Computed values

1. hexagonal Li₃As [P6₃/mmc]: GGA-PBE mh* (harmonic average over directions) 0.482 m_e
2. cubic Rb₂SiF₆ [Fm3̄m]: GGA-PBEsol (remark: doubtful) mh* (harmonic average over directions) 8.375 m_e
3. LaScO3 [P-6m2]: GGA-PBEsol mh* (harmonic average over directions) 1.490 m_e
4. tetragonal TiSiC₂ [P4̄m2], +2% biaxial strain in the (110) plane: GGA-PBEsol (remark: doubtful: the gap is so narrow that the bands may be inverted) mh* (harmonic average over directions) 0.770 m_e